Computed values

[EAM (force field)] Mo1 Ta2 (P-3m1): Voigt–Reuss–Hill shear modulus = 79.69 GPa, E_Hill = 212.0 GPa, C11 = 323.9 GPa, C12 = 156.6 GPa, C13 = 144.2 GPa, C33 = 336.6 GPa